First-principles data

[LDA] GaAl [Aem2], (100) surface, 4.6 Å film: surface energy per unit area = 0.95 J m-2
[MEAM (force field)] Pt2Mo-type VNi2 [Immm], (010) surface, 3.5 Å film: surface energy per unit area = 2.46 J m-2
[PBEsol] AgLiCl2 (10-10) surface [#166], 8.6-Å-thick slab: surface energy per unit area = 0.27 J m-2
[PBEsol] wurtzite GaAs [P63mc], (10-10) surface, 13.8 Å film: surface energy per unit area = 0.59 J m-2 [observed: GaAs (F-43m): surface energy = 0.76 J/m² (single crystal, (110) face, double cantilever beam)]
[PBE] α-lithia (111) surface, 5.3-Å-thick slab (remark: doubtful: it includes the strain energy of another functional's geometry): surface energy per unit area = 0.50 J m-2
[PBEsol] vacancy-ordered double perovskite Cs2SnCl6 [Fm-3m], (110) surface, 14.6 Å film: surface energy per unit area = 0.10 J m-2
[PET-OMAD-S (machine-learned potential)] WMoGeSi3 [Amm2], (010) surface, 9.1 Å film: surface energy per unit area = 2.04 J m-2
[PET-OMAD-S (machine-learned potential)] AuCu2Sn (001) surface [#63], 4.4-Å-thick slab: surface energy per unit area = 0.92 J m-2
[r²SCAN+rVV10] LaMnAs (100) surface [#129], 4.0-Å-thick slab (remark: doubtful: it includes the strain energy of another functional's geometry): surface energy per unit area = 1.35 J m-2
[PBE] Na3HF2 (001) surface [#12], 19.0-Å-thick slab: surface energy per unit area = 0.36 J m-2
[SevenNet-0 (machine-learned potential)] ScAgS2 (11-20) surface [#160], 7.4-Å-thick slab: surface energy per unit area = 0.48 J m-2
[revPBE] breithauptite (nickel antimonide), (11-20) facet, 7.8-Å-thick slab: surface energy per unit area = 0.77 J m-2
[PET-MAD-S 1.6 (machine-learned potential)] CoNiGe2 [Pmc21], (010) surface, 5.9 Å film: surface energy per unit area = 2.08 J m-2
[PBEsol] TiRuO4 (110) surface [#109], 4.6-Å-thick slab: surface energy per unit area = 1.34 J m-2
[PBEsol] Sc2In2AlN5 (100) surface [#12], 13.7-Å-thick slab: surface energy per unit area = 2.65 J m-2
[PBEsol] CoCuSn2 (10-10) surface [#164], 6.9-Å-thick slab: surface energy per unit area = 1.23 J m-2
[PBE] CsTlP2S6 (100) surface [#44], 7.1-Å-thick slab (remark: doubtful: it includes the strain energy of another functional's geometry): surface energy per unit area = 0.08 J m-2
[MACE-MPA-0 (machine-learned potential)] hexagonal WO3 [P6/mmm], (11-20) surface, 5.0 Å film: surface energy per unit area = 1.50 J m-2
[PBEsol] BaSrBi (010) surface [#44], 10.4-Å-thick slab: surface energy per unit area = 0.44 J m-2
[PBEsol] HfMoCN (11-20) surface [#156], 8.9-Å-thick slab: surface energy per unit area = 2.92 J m-2
[PET-OMat-S (machine-learned potential)] FeBiI (100) surface [#31], 3.7-Å-thick slab: surface energy per unit area = 0.30 J m-2
[PBEsol] RuPdSi4 (11-20) surface [#166], 8.0-Å-thick slab: surface energy per unit area = 1.40 J m-2
[PBE] C1b NiMnSb (110) surface, 8.3-Å-thick slab: surface energy per unit area = 1.20 J m-2
[PW91] ordered NiGe0.5Si0.5 (010) surface [#11], 6.8-Å-thick slab (remark: doubtful: it includes the strain energy of another functional's geometry): surface energy per unit area = 1.72 J m-2